Calculated properties

Task: estimate the GAM result for Lu3IrCo2 in P-3m1 (on the lattice of Sc3IrCo2).
Answer: magnetic moment 0.06 μB per atom

Q: What does vdW-DF2 give for Pt4Cu3AgBi8 in P-3m1?
A: The density of states within about 0.4 eV of the Fermi level is 0.401 states/eV per atom.

Task: estimate the HSE06 result for Rb2SiSb2 in Ibam.
Answer: formation energy -0.36 eV per atom

Q: What does PET-OMat-S (machine-learned potential) give for ZrCo$_2$In in Fm-3m, cubic?
A: The bulk modulus is 140 GPa.

Q: What does PBEsol+DMFT give for Cu$_2$HfZr$_2$S$_8$ in C2/m, monoclinic?
A: The largest lasting moment of a d shell in the paramagnet is 0.058 μB, the largest instantaneous moment of a d shell is 0.494 μB and the mass enhancement of the quasiparticles is 1.025.

Q: What does r²SCAN give for Ti$_2$WSn in Cmcm, orthorhombic (applied [010]–[001] shear of +0.75%)?
A: The density of states within about 0.2 eV of the Fermi level is 0.341 states/eV per atom, the energy relative to the unstrained cell is 0.188 meV/atom and the shear stress is 0.458 GPa.

Task: estimate the HSE06 result for Zr2V2C3N in R-3m (remark: doubtful: it includes the strain energy of another functional's geometry).
Answer: formation energy -0.76 eV per atom

Task: estimate the PBEsol result for VTiTaGe3 in Imm2 (at 5 GPa).
Answer: density of states within about 0.2 eV of the Fermi level 0.762 states/eV per atom